{"formula": "CoOs3Si4", "sg": "No. 229", "xc": "r2SCAN", "shear modulus μ [GPa]": 115, "Young's modulus [GPa]": 305}
{"formula": "TlLa3Hf5Se3S10", "sg": "No. 12", "xc": "r2SCAN", "heat of formation [eV atom⁻¹]": -1.9}